Computed values

Q: What does a dielectric-dependent hybrid with spin–orbit coupling give for the LaScO3/KTaO3 heterojunction on a (001) BiSc0.75Lu0.25O3 substrate (remark: this method failed a lab check: barrier for electrons)?
A: The electron barrier from the first layer into the second is -2.460 eV.

Q: What does a dielectric-dependent hybrid with spin–orbit coupling give for the β-Al0.75In0.5Ga0.75O3/β-(AlxGa1−x)2O3 (x = 0.125) heterojunction on a (010) β-Ga2O3 substrate?
A: The electron barrier from the first layer into the second is 0.264 eV, the calculated first layer's gap is 4.960 eV and the calculated second layer's gap is 5.240 eV.

Task: estimate the HSE06 with spin–orbit coupling result for the GaAs1−xPx (x = 0.25)/In0.3125Ga0.6875As0.0625P0.9375 heterojunction on a (001) AlAs0.75P0.25 substrate.
Answer: electron barrier from the first layer into the second 0.088 eV, hole barrier from the first layer into the second 0.311 eV, calculated first layer's gap 1.590 eV and calculated second layer's gap 1.990 eV

Q: What does a dielectric-dependent hybrid with spin–orbit coupling give for Ba0.5Sr0.5ZrO3/Ba0.5Sr0.5HfO3 on Ba0.5Sr0.5ZrO3(001) (remark: this method failed a lab check: barrier for electrons)?
A: The electron barrier from the first layer into the second is 0.458 eV.

Task: estimate the HSE06 with spin–orbit coupling result for the InP/ZnSe1−xTex (x = 0.375) heterojunction on a (110) InP substrate (remark: this method failed a lab check: barrier for electrons).
Answer: electron barrier from the first layer into the second 0.396 eV

Task: estimate the HSE06 with spin–orbit coupling result for the AlxGa1−xAs (x = 0.375)/In0.3125Al0.6875P0.8125Sb0.1875 heterojunction on a (110) Al0.375Ga0.625As substrate.
Answer: electron barrier from the first layer into the second -0.301 eV, hole barrier from the first layer into the second 0.015 eV, calculated first layer's gap 1.805 eV and calculated second layer's gap 1.519 eV

Q: What does HSE06 with spin–orbit coupling give for the InxGa1−xN (x = 0.1875)/AlxGa1−xN (x = 0.0625) heterojunction on a (0001) ZnO substrate?
A: The electron barrier from the first layer into the second is 0.525 eV, the calculated first layer's gap is 2.402 eV and the calculated second layer's gap is 3.141 eV.

Task: estimate the a dielectric-dependent hybrid with spin–orbit coupling result for the LaAlxSc1−xO3 (x = 0.5)/SrxCa1−xHfO3 (x = 0.5) heterojunction on a (001) Sr0.5Ca0.5HfO3 substrate (remark: this method failed a lab check: barrier for electrons).
Answer: electron barrier from the first layer into the second -0.146 eV

Task: estimate the a dielectric-dependent hybrid with spin–orbit coupling result for β-Al0.25In0.5Ga1.25O3/β-Ga2O3 on β-Ga2O3(010).
Answer: electron barrier from the first layer into the second 0.306 eV, calculated first layer's gap 4.582 eV and calculated second layer's gap 5.041 eV

Task: estimate the a dielectric-dependent hybrid with spin–orbit coupling result for the β-AlxIn1−xGaO3 (x = 0.75)/β-(AlxGa1−x)2O3 (x = 0.625) heterojunction on a (010) β-Al0.75In0.25GaO3 substrate.
Answer: electron barrier from the first layer into the second 0.753 eV, calculated first layer's gap 5.548 eV and calculated second layer's gap 6.400 eV

Task: estimate the HSE06 with spin–orbit coupling result for ZnTe/CdSe on GaSb(001).
Answer: electron barrier from the first layer into the second -1.348 eV, hole barrier from the first layer into the second 0.777 eV, calculated first layer's gap 1.959 eV and calculated second layer's gap 1.388 eV
In the lab, the interface of ZnTe with CdSe shows a conduction band offset of 1.35 eV (ZnTe's edge is the higher, film) and a valence band offset of 0.64 eV (in size).

Task: estimate the HSE06 with spin–orbit coupling result for the InxGa1−xAs (x = 0.875)/GaAs1−xSbx (x = 0.9375) heterojunction on a (001) GaSb substrate.
Answer: electron barrier from the first layer into the second 0.780 eV, hole barrier from the first layer into the second -0.498 eV, calculated first layer's gap 0.218 eV and calculated second layer's gap 0.500 eV